Simulation summary

According to at 0 K, the Pockels tensor, SrCaTi2O6 (Pbcm) has a maximum r_ij^S of 0.00 pm/V, a highest ratio of constant-strain n³r to relative permittivity along the field of 0.00 pm/V and a n³r^S in the optimum orientation of 0.0 pm/V.
At the r²SCAN+rVV10 level, NaSbTe2 (No. 141) shows a net magnetization of 0.00 μ_B/atom.
According to r2SCAN, Ag2BaGeSe4 (No. 23) has a ρ_calc of 5.67 g/cm^3, an energy relative to competing phases of -26 meV/atom and a cohesion energy of 3.57 eV per atom. As measured, Ag2BaGeSe4 (I222) has a density of 5.821 g/cm³ (orthorhombic, calculated from X-ray cell).
At the HSE06 level, cubic germanium telluride shows a computed E_g of 0.47 eV. Experimentally, GeTe (R3m) has an optical gap of 0.8 eV (crystalline, approximate absorption edge, probably Burstein-shifted above the true gap).
At the r²SCAN+rVV10 level, SrAc2Te3 (Immm) shows a computed E_g of 0.00 eV.
At the r²SCAN+rVV10 level, CaNPd (No. 123) shows a largest principal plasma frequency of 2.36 eV and an ω_p,max/ω_p,mid of 1.0.
According to r2SCAN, BaBe2O8P2 (No. 15) has a ρ_calc of 3.61 g/cm^3, an energy relative to competing phases of -58 meV/atom and a cohesion energy of 5.94 eV per atom. In experiments on BaBe2O8P2 (minjiangite, P6/mmm), the density is 3.507 g/cm³ (single crystal, X-ray density).
According to r2SCAN, O5TeW (No. 25) has a volume of 14.6 Å3/atom.
At the r2SCAN level, ordered CuSe0.75S0.25 (No. 215) shows a signed spin polarisation of the current (majority +, minority −) of 0.0 %.
At the r²SCAN with spin-orbit coupling level, In2GaAsTe3 (Pmm2) shows a r2SCAN Rashba coefficient α_R at the valence band maximum of 3.09 eV Å and a valence-band-edge valley splitting calculated with r²SCAN of 0.000 meV.
At the r²SCAN+D4 level, BrHg2Sb (No. 51) shows a smallest separation ΔE_min to the next band for near-edge hole states of 0.00 eV, a hole effective mass in the lightest direction of 0.23 m_e, a m_h* along the heaviest direction of 2.13 m_e, a vertical energy spacing from the valence band edge to the next band below of 0.24 eV and an averaged effective mass of the heavier carrier type (electron or hole) of 0.46 m_e.
At the Boltzmann equation in r²SCAN level, AlBGeO4 (No. 62) (temperature: 300) shows a directionally averaged lattice thermal conductivity κ_L at room temperature from the r2SCAN phonon BTE of 11.52 W/m·K, a lattice thermal conductivity along the least conductive direction at room temperature (r2SCAN) of 8.19 W/m·K, a κ_L,max/κ_L,min (r2SCAN, 300 K) of 2.2, an average frequency-normalised phonon broadening at room temperature at the r2SCAN level of 1.1 % and a relative coherence contribution to the lattice thermal conductivity at room temperature (BTE, r2SCAN) of 4 %.